First-principles data

formula & space group & method & result \\
\hline
Mo1 W3 & Cmmm, no. 65 & PBEsol+SOC & density of states within about 0.2 eV of the Fermi energy 0.486 states/eV per atom \\
Cu1 Ni1 & I4$_1$/amd, no. 141 & DFT (r2SCAN) & basal-plane resistivity due to electron-phonon scattering at 300 K 5.843 uOhm cm; phonon-limited electrical resistivity ρ$_c$ at 300 K 8.628 uOhm cm; λ$_e$-ph 0.094; electronic mean free path ℓ at 300 K 21.69 nm \\